Computed values

When ZrTe2 in P-3m1 (3 GPa) is calculated with PBE+D3(BJ), the elastic constant C13 is 32.48 GPa, the elastic constant C33 is 109.4 GPa, the elastic constant C44 is 41.04 GPa and the Poisson's ratio (Hill average) is 0.232. When NbTaLi2O6 in R-3 is calculated with PBEsol, the elastic constant C13 is 104.8 GPa, the elastic constant C33 is 285.2 GPa, the elastic constant C44 is 111.3 GPa, the Poisson's ratio (Hill average) is 0.227, the longitudinal speed of sound in a polycrystal is 6.833 km/s and the transverse speed of sound in a polycrystal is 4.062 km/s. We ran LDA on SnBi2PbO6 in R3 and found that its elastic constant C13 is 62.49 GPa, its elastic constant C33 is 61.36 GPa, its elastic constant C44 is 29.17 GPa, its Poisson's ratio (Hill average) is 0.410, its longitudinal speed of sound in a polycrystal is 3.368 km/s and its transverse speed of sound in a polycrystal is 1.318 km/s. When hexagonal WS2 is calculated with GFN1-xTB (tight binding), the elastic constant C13 is 15.21 GPa, the elastic constant C33 is 82.01 GPa, the elastic constant C44 is 12.43 GPa and the Poisson's ratio (Hill average) is 0.256.